First-principles data

## Sc$_{2}$ZrGaC in P4/mmm, lattice parameters set to Sc$_{2}$TiGaC values
BEEF-vdW results
density of states within about 0.2 eV of the Fermi energy: 0.387 states/eV per atom

## YMn2Ga2C in P4/mmm, -1% uniaxial strain along [100]
DFT-HSE06 results
density of states within about 0.2 eV of the Fermi energy: 0.308 states/eV per atom
spin polarization ratio near the Fermi energy: -4.30 %
max. atomic spin moment m$_{s}$: 3.269 μB
strain-induced change in total energy: 0.789 meV per atom
tension-positive uniaxial stress: -1.862 GPa

## GaAlNSb in P$\bar{4}$m2
LAK results
density of states within about 0.2 eV of the Fermi energy: 0.287 states/eV per atom

## ordered ScSe$_{0.5}$S$_{0.5}$ in P6$_{3}$/mmc
WC results
density of states within about 0.2 eV of the Fermi energy: 0.359 states/eV per atom

## Ba$_{2}$Rh$_{2}$Zn in R$\bar{3}$m
optB88-vdW results
remark: doubtful
density of states within about 0.2 eV of the Fermi energy: 0.706 states/eV per atom

## LaNb$_{2}$Ru$_{3}$ in P4/mmm, +0.8% isotropic strain within the (100) plane
DFT-HSE06 results
density of states within about 0.2 eV of the Fermi energy: 0.520 states/eV per atom
strain-induced change in total energy: 2.691 meV per atom
mean in-plane normal stress in the tension-positive convention: 2.961 GPa

## Hf$_{2}$RuRh in P4/mmm
LDA+SOC results
density of states within about 0.2 eV of the Fermi energy: 0.689 states/eV per atom
Fermi velocity averaged over the Fermi surface: 4.029 10⁵ m/s

## LaAlPAs in P$\bar{4}$m2
DFT (LDA) results
density of states within about 0.2 eV of the Fermi energy: 0.107 states/eV per atom